First-principles data

| Formula | Symmetry | Case | Functional | E_surf [J m-2] |
|---|---|---|---|---|
| Ag5 Al4(110) slab | I4/mmm | 12.3 Å film | r²SCAN | 0.99 |